Simulation summary

r2SCAN gives Fe3CoB3 (No. 63) a mean atomic volume of 8.6 Å³ per atom.